Calculated properties

| compound | space group | functional | result |
|---|---|---|---|
| RbKNpBr6 | P-31c | r²SCAN+U | neptunium site moment 2.99 μ_B |
| Fe2Ni6Ga | C2/m | DFT-r2SCAN | iron site moment 3.05 μ_B; gallium site moment -0.04 μ_B |
| Ti2Mn3Fe | R-3m | DFT-r2SCAN | titanium site moment -1.04 μ_B; manganese site moment 2.17 μ_B; iron site moment 1.81 μ_B |
| Zr3TiF15 | C2/c | r²SCAN+U | titanium site moment 0.73 μ_B |
| FeGe2O4 | P4122 | r²SCAN+U | iron site moment 3.42 μ_B |
| CsRbV2Br8 | R-3 | r²SCAN+U+rVV10 | vanadium site moment 1.76 μ_B |
| Zr2CoCu | Fm-3m | DFT-r2SCAN | zirconium site moment -0.29 μ_B; cobalt site moment 1.57 μ_B; copper site moment -0.08 μ_B |
| Ba4Ni | Fdd2 | DFT-r2SCAN | nickel site moment 0.12 μ_B |
| Fe6Ge2C | P4/mmm | DFT-r2SCAN | carbon site moment -0.04 μ_B |
| KMgUBr6 | P-31c | r²SCAN+U | uranium site moment 2.79 μ_B |
| MgPuO4 | P21/c | r²SCAN+U | plutonium site moment 1.95 μ_B |
| BiCrF6 | R-3 | r²SCAN+U | chromium site moment 2.41 μ_B |
| Na3AgF6 | P21/c | DFT-r2SCAN | silver site moment 0.96 μ_B |
| HfRh2Au | P4/mmm | DFT-r2SCAN | hafnium site moment -0.04 μ_B; rhodium site moment 0.23 μ_B; gold site moment 0.06 μ_B |
| NaCoGaF6 | P-31c | r²SCAN+U | cobalt site moment 2.65 μ_B |
| Ca3Co4P4 | I-43m | DFT-r2SCAN | cobalt site moment 0.56 μ_B |
| CsRb2MoCl8 | P2/m | r²SCAN+U+rVV10 | molybdenum site moment 1.45 μ_B |
| Fe2Co3Zn | Cmmm | DFT-r2SCAN | iron site moment 3.03 μ_B; zinc site moment -0.07 μ_B |
| RuIrF6 | R-3 | DFT-r2SCAN | ruthenium site moment 0.62 μ_B |
| Tl2CaCoF6 | R-3m | r²SCAN+U | cobalt site moment 2.66 μ_B |
| Li4PaO5 | I4/m | DFT-r2SCAN | protactinium site moment 0.08 μ_B |
| CoNi2Rh | Pmm2 | DFT-r2SCAN | cobalt site moment 2.12 μ_B; rhodium site moment 0.85 μ_B |
| NiMnCr2O6 | R3 | r²SCAN+U | nickel site moment -1.64 μ_B; manganese site moment 2.74 μ_B |
| Sr2Ni15Zn2 | R-3m | DFT-r2SCAN | strontium site moment -0.05 μ_B |
| Mn3Ni12Zn | P4/mmm | DFT-r2SCAN | zinc site moment -0.04 μ_B |
| CoNpF6 | R-3m | r²SCAN+U | cobalt site moment 2.64 μ_B; neptunium site moment 2.61 μ_B |
| CsCe(CO3)2 | C2/c | r²SCAN+U | cerium site moment 0.95 μ_B |
| Ti4MnAl3 | P4/mmm | DFT-r2SCAN | manganese site moment -0.23 μ_B |
| Na2TiVO5 | Cmc21 | r²SCAN+U | vanadium site moment 0.70 μ_B |
| MnSiTe3 | R-3 | r²SCAN+rVV10 | manganese site moment 4.16 μ_B; tellurium site moment -0.06 μ_B |
| KCuScF6 | C2 | DFT-r2SCAN | copper site moment 0.78 μ_B |
| Li4NiRhO6 | C2 | r²SCAN+U | nickel site moment -0.24 μ_B; rhodium site moment 0.54 μ_B |